Crystal, Space group, Case, Functional, Remark, Result
WC, "P-6m2, #187", "randomly distributed C vacancies, defect-to-lattice-site ratio 5.9:100, corresponding to 12% of the carbon positions", GGA-PBEsol, -, typical spacing from one carbon atom to the closest other carbon atom 2.83 Å; typical distance d(C–W) to the closest W atom 2.17 Å; typical spacing from one tungsten atom to the closest other tungsten atom 2.82 Å
InGaZnO4, "P2/m, #10", "O self-interstitial (O_i), Ga and Zn ordered in rows, charge +1, spin 1/2, about Cs symmetry, nucleus: In with 6 O at 2.14 to 2.26 Å, 5.71 Å from the atom with the most spin, mean of 2 alike", DD-PBE0 on HSE06 geometries, the state is in doubt, quadrupolar coupling constant CQ of ¹¹⁵In 198 MHz; net unpaired spin inside the atomic Voronoi polyhedron 0.000 electrons
CH3N/Ru(0001) adsorption system, -, -, rev-vdW-DF2, this method missed its lab check, "formation energy referenced to gas-phase CH4, NH3 and H2 -0.16 eV"
"Si(100)-(2×1), with one Cl on each dimer atom", -, "reaction Cl* + aniline → NHPh* + HCl, 1.18 nm² cell", optB88-vdW//r2SCAN+rVV10, not checked against measurements, adsorbed-product state energy with respect to the isolated reactants 0.00 eV; reaction energy from the separated reactants to the separated products 0.25 eV; gaseous product desorption energy 0.25 eV